{"compound": "Ca2Fe2Si2N", "space_group": "C2/m", "method": "r2SCAN", "largest sphere-integrated spin magnetic moment [Bohr magnetons]": 2.05}